[a collision-limit estimate on PBE0-D3(BJ)] gas-phase reaction ZnMe2(PMe3) → ZnMe2 + PMe3 (remark: not checked against measurements): upper limit of log10 k∞ (k∞ in s⁻¹) at 200 °C = 13.0
[a collision-limit estimate on r²SCAN-D4//PBE0-D3(BJ)] gas-phase reaction GaF2Cl → GaF2 + Cl (remark: not checked against measurements): upper limit of log10 k∞ (k∞ in s⁻¹) at 200 °C = -27.0, upper limit of log10 k∞ (k∞ in s⁻¹) at 300 °C = -19.4, upper limit of log10 k∞ (k∞ in s⁻¹) at 400 °C = -14.0
[a collision-limit estimate on ωB97M(2)//PBE0-D3(BJ)] the gas-phase reaction WOF4(OH2) → WOF4 + H2O (remark: not checked against measurements): upper limit of log10 k∞ (k∞ in s⁻¹) at 200 °C = 8.4, upper limit of log10 k∞ (k∞ in s⁻¹) at 300 °C = 9.8, upper limit of log10 k∞ (k∞ in s⁻¹) at 400 °C = 10.7
[a collision-limit estimate on CCSD(T)//PBE0-D3(BJ)] gas-phase reaction IrBr4 → IrBr3 + Br (remark: not checked against measurements; a ground state's spin is unsure; the program warned about an electronic state): upper limit of log10 k∞ (k∞ in s⁻¹) at 200 °C = -6.0, upper limit of log10 k∞ (k∞ in s⁻¹) at 300 °C = -2.0, upper limit of log10 k∞ (k∞ in s⁻¹) at 400 °C = 0.7
[a collision-limit estimate on r²SCAN-D4//PBE0-D3(BJ)] gas-phase reaction SiCl3Br → SiCl3 + Br (remark: not checked against measurements): upper limit of log10 k∞ (k∞ in s⁻¹) at 200 °C = -23.6, upper limit of log10 k∞ (k∞ in s⁻¹) at 300 °C = -16.5, upper limit of log10 k∞ (k∞ in s⁻¹) at 400 °C = -11.6
[a collision-limit estimate on r²SCAN-D4//PBE0-D3(BJ)] gas-phase reaction SrH2 → SrH + H (remark: not checked against measurements): upper limit of log10 k∞ (k∞ in s⁻¹) at 200 °C = -10.1, upper limit of log10 k∞ (k∞ in s⁻¹) at 300 °C = -5.6, upper limit of log10 k∞ (k∞ in s⁻¹) at 400 °C = -2.5
[a collision-limit estimate on ωB97M(2)//PBE0-D3(BJ)] gas-phase reaction Zr(allyl)Cl3 → ZrCl3 + allyl (remark: not checked against measurements): upper limit of log10 k∞ (k∞ in s⁻¹) at 200 °C = -10.9, upper limit of log10 k∞ (k∞ in s⁻¹) at 300 °C = -5.8, upper limit of log10 k∞ (k∞ in s⁻¹) at 400 °C = -2.2
[a collision-limit estimate on ωB97M(2)//PBE0-D3(BJ)] gas-phase reaction Zr(NMe2)3(hmds) → Zr(NMe2)3 + hmds, hmds: bis(trimethylsilyl)amido (remark: not checked against measurements): upper limit of log10 k∞ (k∞ in s⁻¹) at 200 °C = -30.2, upper limit of log10 k∞ (k∞ in s⁻¹) at 300 °C = -21.2, upper limit of log10 k∞ (k∞ in s⁻¹) at 400 °C = -14.9
[a collision-limit estimate on r²SCAN-D4//PBE0-D3(BJ)] gas-phase reaction V(NtBu)(NMe2)3 → V(NtBu)(NMe2)2 + NMe2 (remark: not checked against measurements): upper limit of log10 k∞ (k∞ in s⁻¹) at 200 °C = -11.0, upper limit of log10 k∞ (k∞ in s⁻¹) at 300 °C = -5.5, upper limit of log10 k∞ (k∞ in s⁻¹) at 400 °C = -1.7
[a collision-limit estimate on PBE0-D3(BJ)] gas-phase reaction HfCp2(NEt2)2 → HfCp2(NEt2) + NEt2 (remark: not checked against measurements): upper limit of log10 k∞ (k∞ in s⁻¹) at 200 °C = -10.2, upper limit of log10 k∞ (k∞ in s⁻¹) at 300 °C = -4.8, upper limit of log10 k∞ (k∞ in s⁻¹) at 400 °C = -1.0
[a collision-limit estimate on ωB97M-V//PBE0-D3(BJ)] gas-phase reaction Ni(iPrCp)2 → Ni(iPrCp) + iPrCp (remark: not checked against measurements): upper limit of log10 k∞ (k∞ in s⁻¹) at 200 °C = -16.7, upper limit of log10 k∞ (k∞ in s⁻¹) at 300 °C = -10.1, upper limit of log10 k∞ (k∞ in s⁻¹) at 400 °C = -5.5
[a collision-limit estimate on CCSD(T)//PBE0-D3(BJ)] gas-phase reaction SnMe3(Me-amd) → SnMe2(Me-amd) + Me, Me-amd: N,N'-dimethylacetamidinato (remark: not checked against measurements): upper limit of log10 k∞ (k∞ in s⁻¹) at 200 °C = -12.5, upper limit of log10 k∞ (k∞ in s⁻¹) at 300 °C = -7.0, upper limit of log10 k∞ (k∞ in s⁻¹) at 400 °C = -3.1